Simulation summary

Crystal, Symmetry, System, Method, Remark, Result
KAlBr4, Pnna, at 300 K, r2SCAN+rVV10, -, a-axis κ_ph within one 100 nm crystallite 0.37 W/(m K); lattice thermal conductivity along the b axis within a single 100 nm grain 0.39 W/(m K); lattice thermal conductivity along the c axis within a single 100 nm grain 0.26 W/(m K)
TaAgO3, R3c, -, DFT (r2SCAN), -, maximum phonon wavenumber 927 1/cm; arithmetic mean of the phonon frequencies 289 1/cm; θ_D (from mean phonon frequency) 554 K; largest phonon DOS gap 157 1/cm; ZPE 53.7 meV atom⁻¹; specific isochoric heat capacity c_v at T = 298 K 0.305 J/g·K
ScAsS3, Pnma, -, r2SCAN and r2SCAN+rVV10, -, static ε_r 16.1
Ag2GeTe2S, Cmc21, holes, r2SCAN+SOC, "The undoped crystal's own electrons and holes change the coefficient by 10 μV/K or more up to 10¹⁸ per cm³ at 300 K, up to 10¹⁹ at 600 K and up to 10²⁰ at 900 K, and the second set's often at heavier doping and lower temperature too. Those values, of which some even have their sign reversed, hang on the gap, and on giving electrons and holes the same relaxation time. r2SCAN usually makes a gap too narrow. HSE06 gives these bands a gap of 0.62 eV", thermoelectric power (TEP) at 600 K with doping of 1e+18 per cubic centimetre -108 uV/K; thermoelectric power (TEP) at 600 K with doping of 1e+19 per cubic centimetre 176 uV/K; thermoelectric power (TEP) at 600 K with doping of 1e+20 per cubic centimetre 240 uV/K; thermoelectric power (TEP) at 600 K with doping of 1e+21 per cubic centimetre 92 uV/K
calcite-type NiCO3, -, -, r2SCAN+U, without LO-TO splitting, highest Γ-point phonon frequency 1443 1/cm
KH3F4, R-3c, -, DFT (r2SCAN), -, maximum phonon wavenumber 3193 1/cm; arithmetic mean of the phonon frequencies 714 1/cm; θ_D (from mean phonon frequency) 1370 K; largest phonon DOS gap 1752 1/cm; ZPE 132.8 meV atom⁻¹; specific isochoric heat capacity c_v at T = 298 K 1.07 J/g·K
ordered Hf0.25Ti0.75O2, P-1, at 600 K, DFT (r2SCAN), -, third-order force as a percentage of the second-order force for classical thermal displacements 17; 4ph percentage of the scattering rate of heat-carrying modes 14; wave-like tunneling share of κ_L in percent 47
Y4Ga2O9, P21/c, at 600 K, DFT (r2SCAN), -, median mean free path of heat-carrying phonons 19 nm; median speed of heat-carrying phonons 3.2 km/s; κ-weighted median phonon relaxation time 5.9 ps
RuNa3O4, C2/m, -, DFT (r2SCAN), without LO-TO splitting, highest Γ-point phonon frequency 715 1/cm
Ag2CdSnSe2S2, Fmm2, electrons, HSE06+SOC, -, thermoelectric power (TEP) at 600 K with doping of 1e+18 per cubic centimetre -329 uV/K; thermoelectric power (TEP) at 600 K with doping of 1e+19 per cubic centimetre -152 uV/K; thermoelectric power (TEP) at 600 K with doping of 1e+20 per cubic centimetre -49 uV/K
LuN, Fm-3m, at 300 K, DFT (r2SCAN), -, frequency at which the normalised accumulated lattice thermal conductivity reaches 50% 118 1/cm; frequency at which the normalised accumulated lattice thermal conductivity reaches 90% 200 1/cm
AgScSe2, P212121, -, DFT (r2SCAN), -, CBM shift per unit temperature at 300 K excluding lattice expansion -0.17 meV/K; CBM ZPR (fixed lattice) -48 meV; phonon-induced CBM shift at T = 300 K in a fixed cell -78 meV